Q: What does r2SCAN give for AsSbSc2 [P4/mmm]?
A: The density of states N(E) averaged over approximately EF ± 0.4 eV is 0.132 states/eV per atom.

Task: estimate the HISS result for a neutral Zr vacancy defect (Vac_Zr) (12-fold site) in Ni4Si4Zr3 [Immm] (33-atom cell).
Answer: density of states N(E) averaged over approximately EF ± 0.4 eV 0.331 states/eV per atom